First-principles data

PBE+D3(BJ) run on Hf₂TaS₅Se (space group P3m1, trigonal), +1% uniaxial deformation along [11̄00] finished: volume = 21.0 Å³ per atom